DFT results

MS0 predicts that Ag2In2SeS3 in Pm has a formation enthalpy of -0.36 eV atom⁻¹.
rMS-RPBEl predicts that ZnHgCdMg2S5 in Cm, monoclinic (remark: doubtful: it includes the strain energy of another functional's geometry) has a formation enthalpy of -0.81 eV atom⁻¹.
PET-OMat-S (machine-learned potential) predicts that HgCd3S3Te in Pc, monoclinic has a formation enthalpy of -0.47 eV atom⁻¹.
LAK gives ZnIn2GeO6 in R-3 (remark: doubtful: it includes the strain energy of another functional's geometry) a formation enthalpy of -1.82 eV atom⁻¹.